First-principles data

[DFT (LDA)] Ag9 Mg5 (space group Cm): energy of formation = -0.21 eV per atom
[vdW-DF3-opt2] Pb3Sn3Se5S (space group Cm): exfoliation energy = 31.1 meV/Å²
[DFT (r2SCAN)] Fe2 Sc1 V1 (space group Fm-3m), (100)-oriented surface: surface energy = 1.97 J/m²
[DFT (r2SCAN)] As2 Ni1 O4 (space group P4_2/mbc): shear modulus = 31 GPa, Young's modulus = 81 GPa
[DFT (r2SCAN)] Cs4 F9 Gd2 H3 Na2 (space group Pm-3m): energy of formation = -2.75 eV per atom
[DFT (r2SCAN)] Hf2ZrO6 (space group Pca21): static permittivity = 23.0
[DFT (r2SCAN)] LiBrF4 (space group I-4): net moment = 0.00 μB per atom
[DFT (r2SCAN)] Mo8 Sb1 Si15 (space group P4mm): volume = 13.8 Å³ per atom
[r2SCAN+U+rVV10] CuMgSe4O10 (space group P-1): bulk modulus = 32 GPa
[DFT (r2SCAN)] ordered Mg2.5Zn0.5NiSbTe2 (space group R3m): density = 5.52 g/cm³, energy above competing phases = 78 meV/atom, cohesive energy = 3.07 eV/atom, states at Fermi level = 0.19 per eV per atom
[hybrid DFT (HSE06)] orthorhombic BaTiO3: calculated least direct gap = 4.19 eV [lab value: BaTiO3 (tetragonal, P4mm): smallest direct gap = 3.13 eV (single crystal, 298 K, from k^2 extrapolation, optical absorption edge)]
[hybrid DFT (HSE06)] CsGdF4 (space group Pnma): calculated band gap = 8.76 eV
[r2SCAN+rVV10] Be4 Cd1 Te5 (space group Pmn2_1): shear modulus = 33 GPa, Young's modulus = 82 GPa
[DFT (r2SCAN)] Ge1 O6 Si2 (space group C2): hole self-trapping energy = 0.77 eV, depth of the self-trapped hole's level = 2.18 eV
[DFT (r2SCAN)] Ge2 I24 Mn13 (space group P-3), (0001)-oriented surface: surface energy = 0.02 J/m²
[DFT (r2SCAN)] Nb5 Os2 W1 (space group P-4m2), (100)-oriented surface: surface energy = 2.91 J/m²
[DFT (r2SCAN)] AgSbO3 (space group Fd-3m): shear modulus = 74 GPa, Young's modulus = 191 GPa
[DFT (r2SCAN)] Ge1 O3 Sc2 Sr2 (space group P4/nmm) (remark: the magnetic order is undecided): net moment = 0.02 μB per atom
[DFT (r2SCAN)] O17 V2 W4 (space group C2/m): density = 5.97 g/cm³, energy above competing phases = 21 meV/atom, cohesive energy = 6.23 eV/atom
[the study of doping limits (r2SCAN+rVV10, against HSE06's band edges)] ordered Cd0.5Zn0.5Se0.5S0.5 (space group Pmc2_1): p-type doping limit above the valence-band top = -0.32 eV, n-type doping limit below the conduction-band bottom = -0.33 eV, higher doping limit = -0.32 eV
[DFT (r2SCAN)] Ni1 Pd2 (space group I4/mmm): density = 11.03 g/cm³, energy above competing phases = 4 meV/atom, cohesive energy = 4.30 eV/atom, states at Fermi level = 0.84 per eV per atom
[DFT (r2SCAN)] Na2 O7 W2 (space group P2_1/c): density = 5.86 g/cm³, energy above competing phases = 46 meV/atom, cohesive energy = 5.73 eV/atom
[r2SCAN+rVV10] F1 O3 V1 Zn1 (space group Pca2_1): calculated band gap = 2.51 eV
[DFT (r2SCAN)] Bi1 Pr4 Pt2 Y1 (space group I4/mcm): volume = 28.8 Å³ per atom